DFT results

compound & space group & system & method & remark & result \\
\hline
PbGe & F-43m & at 4.5 GPa & PBE & doubtful & enthalpy per atom referenced to the NiAs-type polymorph 85.68 meV/atom; avg. Fermi velocity vF 8.018 10⁵ m/s \\
δ-molybdenum mononitride & P63mc & optimized at 10 GPa from an initial P63mc cell & PET-MAD-S 1.6 (machine-learned potential) & - & enthalpy per atom referenced to the NiAs-type polymorph -20.92 meV/atom \\